Computed values

With vdW-DF3-opt2, we obtain for hcp Tm (space group P63/mmc, #194) (remark: 4f moments left out) a spin magnetic moment μS on the thulium atom of 0.00 μ_B. When it is measured, the ordered moment is 7 μB (hexagonal, for Tm, neutron diffraction).